Calculated properties

anatase titania, defect pair of a N substitutional on O and an Y substitutional on Ti, charge -1, spin 1/2, about C2v symmetry, nucleus: O with 3 Ti at 1.92 to 1.98 Å, 2.93 Å from the atom with the most spin, mean of 2 alike by hybrid DFT (HSE06) (remark: this charge is never the stable one) -> principal component of A(¹⁷O) with the smallest absolute value 0.40 MHz, oxygen-17 hyperfine interaction tensor eigenvalue with the middle absolute value -0.44 MHz, ¹⁷O A-tensor eigenvalue of largest magnitude 0.93 MHz, core contribution to the ¹⁷O Fermi contact term -0.12 MHz
monoclinic HfO2 in P21/c, N on O's site next to Sr on Hf's site, charge +2, spin 1/2, on the O site with 3 Hf at a mean 2.08 Å, about C1 symmetry, nucleus: O with 1 N at 1.38 Å and 3 Hf at 2.24 to 2.37 Å, 1.38 Å from the atom with the most spin by hybrid DFT (HSE06) -> principal component of A(¹⁷O) with the smallest absolute value 5.58 MHz, oxygen-17 hyperfine interaction tensor eigenvalue with the middle absolute value 8.10 MHz, ¹⁷O A-tensor eigenvalue of largest magnitude -55.0 MHz, core contribution to the ¹⁷O Fermi contact term 14.5 MHz
α-aluminum oxide, defect pair of a Si substitutional on Al and an Y substitutional on Al, charge 0, spin 1/2, about C3 symmetry, nucleus: O with 4 Al at 1.86 to 2.00 Å, 4.91 Å from the atom with the most spin, mean of 3 alike by hybrid DFT (HSE06) (remark: this charge is never the stable one) -> principal component of A(¹⁷O) with the smallest absolute value -2.50 MHz, oxygen-17 hyperfine interaction tensor eigenvalue with the middle absolute value -2.55 MHz, ¹⁷O A-tensor eigenvalue of largest magnitude -4.16 MHz, core contribution to the ¹⁷O Fermi contact term 0.30 MHz
tetragonal STO, vanadium substitutional on Ti, charge 0, spin 1/2, about C1 symmetry, nucleus: O with 1 Ti at 1.89 Å, 1 V at 2.02 Å and 2 Sr at 2.69 to 2.70 Å, 2.02 Å from the atom with the most spin by hybrid DFT (HSE06) (remark: some of the distortion may be the host's own) -> principal component of A(¹⁷O) with the smallest absolute value 0.82 MHz, oxygen-17 hyperfine interaction tensor eigenvalue with the middle absolute value 2.09 MHz, ¹⁷O A-tensor eigenvalue of largest magnitude 2.13 MHz, core contribution to the ¹⁷O Fermi contact term -1.71 MHz